{"compound": "Cu2CdO4", "space_group": "I4_1/amd", "method": "DFT (r2SCAN)", "total magnetic moment per atom [μB/atom]": 0.00}
{"compound": "NiPdO4", "space_group": "P2/c", "method": "hybrid DFT (HSE06)", "calculated energy band gap [eV]": 2.41}